With r²SCAN+rVV10, we obtain for an orthorhombic (Pca2_1) ZrO₂(001) ferroelectric capacitor with Ti-terminated TiN(111) electrodes at zero bias (8 cation planes thick, rock-salt TiN strained to fit the film, abrupt single-domain model, polarization counted from cubic fluorite, with 1/2 O removed and 1/2 N added for each outermost cation at its top interface, polarized away from the top interface) (remark: not checked against measurements; includes any change in the interface's reconstruction) an energy change from the stoichiometric interface (relative to O2 and N2 at 0 K, uncorrected) of 2.02 eV per O replaced.